Calculations on an adlayer of CO on Al-terminated Ni2Al3(10-11) (1.21 nm² cell) with rev-vdW-DF2 (remark: not checked against measurements; lies above a mixture of thinner and denser layers in rev-vdW-DF2) yield a mean energy of adsorption per adsorbed species at 8.3 nm⁻² (more negative = stronger binding, zero = unbound) of -0.88 eV.
Calculations on an adlayer of NO on the Al termination of NiAl(100) (slab area 1.0 × 10⁻¹⁴ cm² per cell) with r2SCAN+rVV10//rev-vdW-DF2 (remark: not checked against measurements; the surface itself rearranges; at best metastable in rev-vdW-DF2) yield a mean energy of adsorption per adsorbed species at 11.0 nm⁻² (more negative = stronger binding, zero = unbound) of -3.51 eV.
Calculations on an adlayer of 1,5-cyclooctadiene on the Ir(100) surface (1.86 nm² cell, cod: 1,5-cyclooctadiene) with RPBE//rev-vdW-DF2 (remark: not checked against measurements; at best metastable in rev-vdW-DF2; a forced packing, past saturation) yield a mean energy of adsorption per adsorbed species at 4.8 nm⁻² (more negative = stronger binding, zero = unbound) of 3.27 eV.